Computed values

PBEsol on HSE06 geometries run on baddeleyite (zirconia), V_O center, charge +1, spin 1/2, on the O site with 3 Zr at a mean 2.09 Å, about C1 symmetry, nucleus: Zr with 6 O at 2.04 to 2.26 Å, with the most spin (remark: not checked against measurements) finished: quadrupole coupling eQVzz/h of ⁹¹Zr = -53.4 MHz